r2SCAN-D4//ωB97X-D3(BJ) run on gas-phase DEA channel Si(SiCl3)Cl + e⁻ → SiCl⁻ + SiCl3 (remark: not checked against measurements) finished: thermodynamic energy threshold E_thr at 0 K = 0.98 eV
PBE0-D3(BJ)//ωB97X-D3(BJ) run on gas-phase dissociative electron attachment e⁻ + ZrCl3(NEtMe) → ZrCl3 + NEtMe⁻ (remark: not checked against measurements) finished: thermodynamic energy threshold E_thr at 0 K = 3.28 eV
ωB97M-V//ωB97X-D3(BJ) run on gas-phase dissociative ionization e⁻ + TiF4(OMe2) → TiF4⁺ + Me2O + 2 e⁻ (remark: not checked against measurements) finished: thermodynamic energy threshold E_thr at 0 K = 15.02 eV
CCSD(T)//ωB97X-D3(BJ) run on the gas-phase dissociative ionization e⁻ + Zr(NH2)3 → Zr(NH2)2⁺ + NH2 + 2 e⁻ (remark: not checked against measurements) finished: thermodynamic energy threshold E_thr at 0 K = 10.57 eV
ωB97M-V//ωB97X-D3(BJ) run on the gas-phase dissociative electron attachment e⁻ + GaMe(NEt2) → GaMe + NEt2⁻ (remark: not checked against measurements) finished: thermodynamic energy threshold E_thr at 0 K = 0.76 eV
ωB97M-V//ωB97X-D3(BJ) run on gas-phase dissociative ionization e⁻ + Se(OH)(OiPr) → Se(OH)⁺ + OiPr + 2 e⁻ (remark: not checked against measurements) finished: thermodynamic energy threshold E_thr at 0 K = 11.59 eV
r2SCAN-D4//ωB97X-D3(BJ) run on H-loss channel forming GaH(AsH3)⁻ in DEA to gaseous GaH2(AsH3) (remark: not checked against measurements) finished: thermodynamic energy threshold E_thr at 0 K = 1.56 eV
ωB97M-V//ωB97X-D3(BJ) run on gas-phase ion-pair dissociation e⁻ + InCl(NH2) → In(NH2)⁺ + Cl⁻ + e⁻ (remark: not checked against measurements) finished: thermodynamic energy threshold E_thr at 0 K = 6.60 eV
r2SCAN-D4//ωB97X-D3(BJ) run on gas-phase dissociative ionization e⁻ + IrCp(C4H6) → Ir(C4H6) + Cp⁺ + 2 e⁻, ligand: butadiene (remark: not checked against measurements) finished: thermodynamic energy threshold E_thr at 0 K = 13.42 eV
PBE0-D3(BJ)//ωB97X-D3(BJ) run on gas-phase dissociative ionization e⁻ + 4-ClC6H4NH2 → C6H6N⁺ (SMILES Nc1cc[c]cc1) + Cl + 2 e⁻, parent molecule: 4-chloroaniline finished: thermodynamic energy threshold E_thr at 0 K = 11.69 eV
B2GP-PLYP-D3(BJ)//ωB97X-D3(BJ) run on gas-phase dissociative ionization e⁻ + c-C4F6 → C4F5 (SMILES F[C]1C(F)=C(F)C1(F)F) + F⁺ + 2 e⁻, parent molecule: hexafluorocyclobutene (remark: this method's mean absolute error is over its lab check's limit) finished: thermodynamic energy threshold E_thr at 0 K = 22.28 eV
ωB97M-V//ωB97X-D3(BJ) run on gas-phase ion-pair formation e⁻ + Ta(CH2Ph)Cl4 → TaCl4⁻ + CH2Ph⁺ + e⁻ (remark: not checked against measurements; a ground state's spin is unsure) finished: thermodynamic energy threshold E_thr at 0 K = 7.22 eV
r2SCAN-D4//ωB97X-D3(BJ) run on WH2Cl⁺ + Cl + 2e⁻ channel in electron ionization of gaseous WH2Cl2 (remark: not checked against measurements) finished: thermodynamic energy threshold E_thr at 0 K = 12.98 eV
ωB97M-V//ωB97X-D3(BJ) run on gas-phase negative ion formation via e⁻ + CClI2 → CI2 + Cl⁻ (remark: not checked against measurements) finished: thermodynamic energy threshold E_thr at 0 K = -0.41 eV
r2SCAN-D4//ωB97X-D3(BJ) run on gas-phase negative ion formation via e⁻ + TaCl2(NH2) → TaCl(NH2) + Cl⁻ (remark: not checked against measurements; a ground state's spin is unsure) finished: thermodynamic energy threshold E_thr at 0 K = 1.47 eV
CCSD(T)//ωB97X-D3(BJ) run on MoO2F⁺ + Cl + 2e⁻ channel in electron ionization of gaseous MoO2FCl (remark: not checked against measurements; some of this molecule's thresholds have a large triples correction) finished: thermodynamic energy threshold E_thr at 0 K = 13.75 eV
PBE0-D3(BJ)//ωB97X-D3(BJ) run on the gas-phase dissociative ionization e⁻ + GeMeCl → GeCl + CH3⁺ + 2 e⁻ (remark: not checked against measurements) finished: thermodynamic energy threshold E_thr at 0 K = 12.65 eV
PBE0-D3(BJ)//ωB97X-D3(BJ) run on gas-phase ion-pair formation e⁻ + Ru(allyl)(CO) → Ru(allyl)⁻ + CO⁺ + e⁻ (remark: not checked against measurements; a ground state's spin is unsure; lacks the spin-orbit correction) finished: thermodynamic energy threshold E_thr at 0 K = 15.93 eV
r2SCAN-D4//ωB97X-D3(BJ) run on gas-phase ion-pair formation e⁻ + Nb(NtBu)F3 → Nb(NtBu)F2⁺ + F⁻ + e⁻ (remark: not checked against measurements) finished: thermodynamic energy threshold E_thr at 0 K = 10.49 eV
r2SCAN-D4//ωB97X-D3(BJ) run on gas-phase dissociative ionization e⁻ + BMe3 → BMe2 + CH3⁺ + 2 e⁻ (remark: not checked against measurements) finished: thermodynamic energy threshold E_thr at 0 K = 14.23 eV
B2GP-PLYP-D3(BJ)//ωB97X-D3(BJ) run on the gas-phase dissociative ionization e⁻ + C2H5Br → CH3CHBr⁺ + H + 2 e⁻, parent molecule: bromoethane (remark: this method's mean absolute error is over its lab check's limit) finished: thermodynamic energy threshold E_thr at 0 K = 11.83 eV
r2SCAN-D4//ωB97X-D3(BJ) run on the gas-phase dissociative electron attachment e⁻ + Rh(SiH3) → Rh + SiH3⁻ (remark: not checked against measurements; a ground state's spin is unsure; an atom's spin-orbit lowering may be too small) finished: thermodynamic energy threshold E_thr at 0 K = 1.59 eV
PBE0-D3(BJ)//ωB97X-D3(BJ) run on gas-phase dissociative electron attachment e⁻ + ZrF4(NCMe) → ZrF3(NCMe) + F⁻, NCMe: acetonitrile (remark: not checked against measurements) finished: thermodynamic energy threshold E_thr at 0 K = 3.33 eV
B2GP-PLYP-D3(BJ)//ωB97X-D3(BJ) run on gas-phase ion-pair dissociation e⁻ + MoBr4 → MoBr3⁺ + Br⁻ + e⁻ (remark: not checked against measurements) finished: thermodynamic energy threshold E_thr at 0 K = 8.28 eV
PBE0-D3(BJ)//ωB97X-D3(BJ) run on gas-phase dissociative ionization e⁻ + BH3(NHMe2) → BH3 + HNMe2⁺ + 2 e⁻ (remark: not checked against measurements) finished: thermodynamic energy threshold E_thr at 0 K = 9.63 eV
CCSD(T)//ωB97X-D3(BJ) run on gas-phase DEA channel SiCl2(OH)2 + e⁻ → SiCl2(OH)⁻ + OH (remark: not checked against measurements) finished: thermodynamic energy threshold E_thr at 0 K = 3.14 eV
PBE0-D3(BJ)//ωB97X-D3(BJ) run on gas-phase ion-pair dissociation e⁻ + TeOF3 → TeF3⁺ + O⁻ + e⁻ (remark: not checked against measurements) finished: thermodynamic energy threshold E_thr at 0 K = 10.08 eV
r2SCAN-D4//ωB97X-D3(BJ) run on gas-phase DEA channel Co(CO)2(NO)(OH2) + e⁻ → Co(CO)2(NO)⁻ + H2O (remark: not checked against measurements) finished: thermodynamic energy threshold E_thr at 0 K = -1.44 eV
r2SCAN-D4//ωB97X-D3(BJ) run on the gas-phase dissociative electron attachment e⁻ + MoH2F4 → MoHF4 + H⁻ (remark: not checked against measurements) finished: thermodynamic energy threshold E_thr at 0 K = 1.03 eV
r2SCAN-D4//ωB97X-D3(BJ) run on the gas-phase ion-pair formation e⁻ + tBu-amd → (CH3)3CNCNC(CH3)3⁺ + CH3⁻ + e⁻, parent molecule: the neutral radical of the N,N'-di-tert-butylacetamidinato ligand (remark: not checked against measurements) finished: thermodynamic energy threshold E_thr at 0 K = 8.60 eV
r2SCAN-D4//ωB97X-D3(BJ) run on gas-phase reaction e + NiF → Ni⁺ + F + 2e (remark: not checked against measurements; an electronic state is unsure) finished: thermodynamic energy threshold E_thr at 0 K = 12.66 eV
PBE0-D3(BJ)//ωB97X-D3(BJ) run on the gas-phase ion-pair formation e⁻ + NClBr2 → NBr2⁺ + Cl⁻ + e⁻ (remark: not checked against measurements) finished: thermodynamic energy threshold E_thr at 0 K = 7.62 eV